formula & symmetry & system & functional & remark & result & expt. \\
\hline
InScSi$_2$O$_7$ & C2 & -2% equibiaxial strain in (010) & SevenNet-l3i5 (machine-learned potential) & - & strain energy per atom 7.233 meV atom⁻¹; average in-plane stress (tensile positive) -4.787 GPa & - \\
ordered Si$_{0.5}$Ge$_{0.5}$ & P3m1 & +1.5% equibiaxial strain in (0001) & PBEsol & - & lattice constant a 3.991 Å; lattice constant c 9.552 Å; density ρ 3.807 g/cm3; mean nearest-neighbour (NN) spacing 2.396 Å; shortest Si–neighbor distance in the first coordination shell 2.348 Å; largest Si–ligand distance in the first coordination shell 2.433 Å & - \\
ordered In$_{0.5}$Al$_{0.5}$N & P3m1 & - & PW91 & - & computed direct gap E$_g$,dir 1.038 eV & In0.5Al0.5N (alloy, wurtzite, P63mc): optical gap 2.56 eV (film, sputtered on sapphire, degenerate n-type 10^20-10^21 cm-3, Burstein-Moss shifted) \\
ordered PtGe$_{0.5}$Si$_{0.5}$ & P2$_1$/m & +0.5% equibiaxial strain in (001) & PBEsol & - & cell volume per atom 15.6 A^3/atom & - \\
ordered AlSe$_{0.75}$S$_{0.25}$ & P3m1 & +1% [11$\bar{2}$0] uniaxial strain, lateral dimensions fixed & PBE+D3(BJ) & - & mean nearest-neighbour (NN) spacing 2.420 Å; shortest Se–neighbor distance in the first coordination shell 2.442 Å; largest Se–ligand distance in the first coordination shell 2.447 Å & - \\
alpha2-GaTi$_3$ & - & +1.5% equibiaxial strain in (0001) & r2SCAN & without LO-TO splitting & highest Γ-point phonon frequency 284 cm-1 & - \\
InBP$_2$ & P3m1 & - & PET-OMat-S (machine-learned potential) & - & VRH shear modulus G 43.26 GPa; E$_{VRH}$ 110.0 GPa; elastic stiffness coefficient c$_{11}$ 112.4 GPa; elastic stiffness coefficient c$_{12}$ 37.60 GPa; elastic stiffness coefficient c$_{13}$ 63.27 GPa; elastic stiffness coefficient c$_{33}$ 225.8 GPa & - \\
CdO & - & sheet, -1.2% biaxial strain in its plane & HSE06 & - & E$_{vac}$ − E$_{CBM}$ 3.70 eV & - \\
HfSe2 & - & sheet, +2.4% uniaxial strain in its plane, at right angles to a shortest lattice vector, other dimensions held & HSE06@PBE & - & computed direct gap E$_g$,dir 2.224 eV & - \\
ordered Ta$_{0.5}$Nb$_{0.5}$C & P$\bar{6}$ & -2% equibiaxial strain in (10$\bar{1}$0) & PET-OMAD-S (machine-learned potential) & - & strain energy per atom 14.59 meV atom⁻¹; average in-plane stress (tensile positive) -10.06 GPa & - \\
MoZrN$_2$ & P$\bar{6}$m2 & - & PBE & - & density of states within about 0.2 eV of the Fermi energy 0.506 states/eV per atom; Fermi velocity averaged over the Fermi surface 2.713 10⁵ m/s & - \\
Pd$_5$CoBr$_2$ & - & two-dimensional (2D) nanosheet, with the lattice vectors of CoPd$_5$I$_2$ & HSE06 & doubtful: this k-mesh is coarse for a metal & work function Φ 5.46 eV & - \\